Calculated properties

Crystal & Case & Method & Remark & Result \\
\hline
H-Si(110) surface with each top Si atom singly terminated & etch step (*Si)(*SiH)2SiF + HF(g) → (*SiH)2SiF2 + *SiH (HF breaking the Si-Si back bond), simulation cell of 1.25 nm² & HSE06-D3(BJ)//r2SCAN+rVV10 & r2SCAN+rVV10 missed its lab check on barriers & activation barrier relative to the adsorbed reactants 1.87 eV; transition-state energy relative to the separated reactants 1.60 eV; activation energy of the reverse reaction 2.38 eV \\
model SiOCH: methylated a-SiO$_{2}$, 2.8 Si-CH$_{3}$ nm⁻², 1.4 OH nm⁻² & reaction OH* + CF3COOH → O2CCF3* + H2O, A = 1.45 nm² per cell & ωB97M-V//r2SCAN+rVV10 & r2SCAN+rVV10 missed its lab check on barriers; one patch of a glass that a learned potential made; the slab may have a lower form & activation energy from the adsorbed state 0.97 eV; transition-state energy relative to the separated reactants 0.18 eV \\
β-Si$_{3}$N$_{4}$(0001) surface with 6.0 NH$_{2}$/nm² and 6.0 NH/nm² & reaction N-Hf(NMe2)3* + NH3 + NH3 → N-Hf(NH2)(NMe2)2* + HNMe2 + NH3 (co-reactant's ligand exchange; following N-H* + Hf(NMe2)4 → N-Hf(NMe2)3* + HNMe2; the grafted Hf is bonded to one NH and one NH2 of the surface), A = 1.50 nm² per surface cell & ωB97M-V//r2SCAN+rVV10 & r2SCAN+rVV10 missed its lab check on barriers & activation barrier relative to the adsorbed state 1.31 eV; transition-state energy relative to the separated reactants 0.25 eV; reverse reaction barrier relative to the adsorbed product state 0.76 eV; overall energy barrier including desorption (largest rise from any state to a later one) 1.31 eV \\